Computed values

At the rev-vdW-DF2 level, the band of the O-H stretch of hydrogen-bonded OH bonded to Si (the 3rd highest in wavenumber of 3 such; one mode per cell) at the reacting site after the step O-H* + SiMe3(NC4H8) → O-SiMe2(NC4H8)* + CH4 on amorphous SiO2 with 4.1 OH/nm² (cell area 1.5 nm²) (remark: not checked against measurements; one small patch, and a learned potential made the glass; the product may have lower forms) shows an infrared intensity (per cell, field normal to the surface) of 240 km/mol. At the r²SCAN+rVV10 level, the band of the O-H stretch of OH bonded to Ga and In (one mode per cell) at the reacting site before the step O-H* + TiCl4 → O-TiCl3* + HCl on amorphous InGaZnO4 with 6.9 OH per nm² (1.2 nm² cell) (remark: not checked against measurements; one small patch, and a learned potential made the glass) shows an infrared intensity (per cell, field normal to the surface) of 14 km/mol.